Computed values

Ti diffusion along the (10-11)[1-210] symmetric tilt grain boundary in hcp Ru by r2SCAN (remark: this method missed its lab check) → ΔE_sub of Ti relative to the most stable Ti state there 0.00 eV, energy of the Ti_Ru–v_Ru pair above the most favourable Ti configuration there 1.93 eV
diffusion of titanium along the Σ5 (310)[001] symmetrical tilt grain boundary in body-centered cubic molybdenum by r2SCAN (remark: this method missed its lab check) → ΔE_sub of Ti relative to the most stable Ti state there 0.00 eV, energy of the Ti_Mo–v_Mo pair above the most favourable Ti configuration there 1.82 eV, energy difference between the Ti interstitial or interstitialcy and the most stable state of Ti there 2.17 eV
Ti solute diffusion in the bcc W lattice by PBEsol (remark: the same calculation in r2SCAN missed its lab check) → ΔE_sub of Ti relative to the most stable Ti state there 0.00 eV, energy of the Ti_W–v_W pair above the most favourable Ti configuration there 3.44 eV